[LAK with a full core hole on r2SCAN geometries] amorphous In-Zn oxide (In:Zn = 1:5), O atom (neighbours Zn at 1.97 Å (which has 5 O), Zn at 2.02 Å (4 O), Zn at 2.05 Å (4 O), Zn at 2.15 Å (5 O)), defect-free, quenched sample 3, 1 eV broadening, energy scale calibrated to ZnO's measured peak (remark: such values missed their lab check; a learned potential made the glass): onset of the O K-edge absorption (where the cross-section reaches 0.25 Mb) = 531.36 eV, centroid of the O K-edge absorption (over 528 to 548 eV) = 538.63 eV, peak energy of the O K-edge absorption (1st of 3 peaks) = 533.0 eV, peak energy of the O K-edge absorption (2nd of 3 peaks) = 536.8 eV, peak energy of the O K-edge absorption (3rd of 3 peaks) = 541.4 eV